Calculated properties

Compound; Case; Functional; Remark; log₁₀ of the net reaction rate per surface site (s⁻¹) at 150 °C, side reactions ignored; log₁₀ of the net reaction rate per surface site (s⁻¹) at 250 °C, side reactions ignored; log₁₀ of the net reaction rate per surface site (s⁻¹) at 350 °C, side reactions ignored
amorphous SiO2 with 4.1 OH per nm²; "reaction [C2H3O2]* + Mo(cht)(CO)3 → [C2H3O2]Mo(cht)(CO)2* + CO (Mo(cht)(CO)3 = tricarbonyl(cycloheptatriene)molybdenum) at a full inhibitor layer of acetic acid (bound by AcOH + OH* → C2H3O2* + H2O; 3.4 per nm²), 1.45 nm² cell, gas at 10 Pa"; transition-state theory on r2SCAN+rVV10; "not checked against measurements; an unconfirmed saddle; one patch of a glass that a learned potential made; the slab has a lower form; with estimated vibrations"; -11.1; -9.2; -7.8